rhombohedral TiVN2 (R-3m, rhombohedral), double counting: following, kelvin: 600 | PBEsol+DMFT at 600 K | magnetic-ion character at the poorer band edge in DMFT, set to 0 if gapless or if a wide band determines the gap: 0.00 %
NiHfTe4 (P2/c) | r2SCAN+rVV10 | cell volume per atom: 28 Å3/atom
rhombohedral Pd2SnF12 (R-3, rhombohedral) | DFT-r2SCAN (remark: the crystal is unstable) | energy required to liberate one F2 molecule: 0.85 eV per molecule
CaAg2WS4 (P-1) | DFT-r2SCAN | cell volume per atom: 21 Å3/atom
tetragonal Cu4WSe5 (I4/mmm, tetragonal) | r2SCAN+rVV10 | formation energy from the elements: -0.1 eV per atom
trigonal Nb4Mn6CoSi (P-3m1, trigonal) | DFT-PBEsol | shear modulus of elasticity: 112 GPa | Young's modulus of elasticity: 295 GPa
monoclinic PdAgGa2 (P21, monoclinic) | DFT-r2SCAN | mass per unit volume: 9.24 g cm⁻³ | energy relative to the most stable decomposition products: 57 meV/atom | crystal binding energy relative to isolated atoms: 3.45 eV per atom | D(EF): 0.31 per eV per atom
orthorhombic Cu2ZnAs2S3 (Amm2, orthorhombic) | DFT-HSE06 | theoretical electronic band gap: 0.0 eV
monoclinic YNbO4 (P2/c, monoclinic) | SCAN | formation energy from the elements: -3.5 eV per atom
Sr3ScTiO6 (R-3c) | DFT-r2SCAN | formation energy from the elements: -3.3 eV per atom
tetragonal VSe2O6 (P4cc, tetragonal) | r2SCAN+U+rVV10 | bulk modulus B: 48 GPa
monoclinic Y7Ge (P21/c, monoclinic) | DFT-r2SCAN | mass per unit volume: 4.58 g cm⁻³ | energy relative to the most stable decomposition products: 42 meV/atom | crystal binding energy relative to isolated atoms: 4.36 eV per atom | D(EF): 0.64 per eV per atom
tetragonal LiMgZnCoMn2O8 (P43, tetragonal) | r2SCAN+U | formation energy from the elements: -2.0 eV per atom
orthorhombic InMo3N5 (Amm2, orthorhombic) | DFT-r2SCAN (remark: the magnetic order is undecided) | net magnetic moment μ: 0.0 μB/atom
triclinic GaC3N5 (P1, triclinic) | r2SCAN+rVV10 | mass per unit volume: 2.03 g cm⁻³ | energy relative to the most stable decomposition products: 146 meV/atom | crystal binding energy relative to isolated atoms: 5.60 eV per atom | D(EF): 0.00 per eV per atom
tetragonal Fe3CoN (P4/mmm, tetragonal) | DFT-r2SCAN | maximum local magnetic moment: 3.15 Bohr magnetons | magnetic polarization J: 2.12 T | absolute value of the spin polarization at EF: 67 % | ferromagnetic stabilization energy relative to the lowest competing magnetic order: 96 meV per magnetic atom
triclinic MgZnBeO3 (P1, triclinic) | DFT-r2SCAN | mass per unit volume: 4.30 g cm⁻³ | energy relative to the most stable decomposition products: 75 meV/atom | crystal binding energy relative to isolated atoms: 5.04 eV per atom
orthorhombic HfP2Se7 (Fdd2, orthorhombic) | r2SCAN+rVV10 | formation energy from the elements: -0.5 eV per atom
Co2SnGe (P-6m2) | DFT-r2SCAN | net magnetic moment μ: 0.0 μB/atom
monoclinic GeW2O6 (C2/c, monoclinic) | DFT-r2SCAN | cell volume per atom: 12 Å3/atom
orthorhombic MnThO3(121) slab (Pnma, orthorhombic) | r2SCAN+U | surface energy γ: 1.0 J m⁻²
L12 Fe3Al(110) slab | DFT-r2SCAN | WF: 4.2 eV
triclinic Zr2SnO5 (P-1, triclinic) | r2SCAN+rVV10 | net magnetic moment μ: 0.0 μB/atom
cubic Nb6BiSb (F4132, cubic) | DFT-r2SCAN | bulk modulus B: 174 GPa
hexagonal TiC6 (P6/mmm, hexagonal) | DFT-r2SCAN | shear modulus of elasticity: 173 GPa | Young's modulus of elasticity: 417 GPa
tetragonal Fe2Ru3RhSn2 (P-4m2, tetragonal) | DFT-r2SCAN | mass per unit volume: 10.56 g cm⁻³ | energy relative to the most stable decomposition products: -11 meV/atom | crystal binding energy relative to isolated atoms: 5.22 eV per atom | D(EF): 0.20 per eV per atom
YScO2 (R-3m) | DFT-r2SCAN | shear modulus of elasticity: 55 GPa | Young's modulus of elasticity: 145 GPa
monoclinic Ba3YN3 (C2/m, monoclinic) | DFT-r2SCAN | mass per unit volume: 4.70 g cm⁻³ | energy relative to the most stable decomposition products: 82 meV/atom | crystal binding energy relative to isolated atoms: 4.44 eV per atom | D(EF): 0.35 per eV per atom
cubic V4Zn2N (Fd-3m, cubic) | DFT-r2SCAN (remark: the magnetic order is undecided) | net magnetic moment μ: 0.1 μB/atom
monoclinic Co2O(AsO4) (C2/c, monoclinic) | DFT-HSE06 | theoretical electronic band gap: 2.3 eV
Co3IrPt2 (P4/mmm) | DFT-r2SCAN | maximum local magnetic moment: 2.24 Bohr magnetons | magnetic polarization J: 1.17 T | absolute value of the spin polarization at EF: 50 % | ferromagnetic stabilization energy relative to the lowest competing magnetic order: 7 meV per magnetic atom
monoclinic Ni3Ga2Sb4 (P21/c, monoclinic) | r2SCAN+rVV10 | mass per unit volume: 8.01 g cm⁻³ | energy relative to the most stable decomposition products: 121 meV/atom | crystal binding energy relative to isolated atoms: 3.71 eV per atom | D(EF): 0.32 per eV per atom